## Hf$_{8}$B$_{5}$C$_{3}$ (I4/mmm, no. 139)
MACE-MPA-0 (machine-learned potential) results
formation energy from the elements: -0.61 eV atom⁻¹

## Hf$_{3}$SiN (Cmcm, no. 63), (110) surface, 12.9 Å film
v2-sregTM results
average DOS within approximately ±0.2 eV of the Fermi level: 0.623 states/eV per atom

## Nb3V3IrAu (R3)
HSE06 results
incompressibility: 224 GPa

## Ga$_{3}$Zn$_{4}$AgSr$_{2}$ (P$\bar{4}$m2, no. 115), Ag$_{Ga}^{×}$ (5-fold site), 30-atom cell
r2SCAN results
average DOS within approximately ±0.4 eV of the Fermi level: 0.378 states/eV per atom

## ZnPd$_{6}$Cr (Pmmm, no. 47), Pt$_{Pd}$ (next to 2 Cr, 8 Pd and 2 Zn), 1 in 24
r2SCAN results
average DOS within approximately ±0.4 eV of the Fermi level: 0.904 states/eV per atom
total spin magnetic moment of the cell: 0.006 Bohr magnetons
maximum local spin moment: 3.444 Bohr magnetons

## Mn3Ge (Pm-3m), (311) surface, 5.4 Å film
PBEsol results
remark: doubtful
average DOS within approximately ±0.2 eV of the Fermi level: 1.015 states/eV per atom
spin polarisation in the vicinity of the Fermi level: 11.64 %
maximum local spin moment: 3.215 Bohr magnetons

## RhMg$_{2}$Si (P6$_{3}$/mmc, no. 194)
HISS results
average DOS within approximately ±0.2 eV of the Fermi level: 0.178 states/eV per atom

## WV$_{2}$ (P$\bar{3}$m1, no. 164)
HSE06 results
average DOS within approximately ±0.2 eV of the Fermi level: 0.957 states/eV per atom
mean magnitude of the group velocity on the Fermi surface: 3.940 10⁵ m/s

## BiSrSe$_{2}$F, Ge$_{Bi}$ in a sheet, 1 in 4
HSE06 results
remark: doubtful
electron work function: 5.27 eV

## ScZrTe (P4/nmm), (001) surface, 7.9 Å film
PBEsol results
surface energy γ: 1.19 J m-2

## AlGaSe$_{2}$, 2D sheet
rSCAN results
remark: doubtful
ionization potential: 5.75 eV

## SnCo$_{3}$Nb$_{2}$ (P6$_{3}$/mmc, no. 194), (10$\bar{1}$0) surface, 12.9 Å film
HSE06 results
remark: doubtful: it includes the strain energy of another functional's geometry
surface energy γ: 2.47 J m-2

## Ti2C (I41/amd)
HISS results
average DOS within approximately ±0.4 eV of the Fermi level: 0.355 states/eV per atom

## GaRuZrSc (P4mm, no. 99), (110) surface, 4.6 Å film
r2SCAN+SOC results
remark: doubtful
average DOS within approximately ±0.2 eV of the Fermi level: 0.906 states/eV per atom

## Ni$_{5}$Fe$_{3}$ (Cmmm, no. 65)
EAM (force field) results
incompressibility: 149 GPa

## Ca$_{3}$SrO$_{4}$ (Pm$\bar{3}$m, no. 221), Ag$_{Sr}$, 1 in 4
WC results
total spin magnetic moment of the cell: 1 Bohr magnetons
maximum local spin moment: 0.337 Bohr magnetons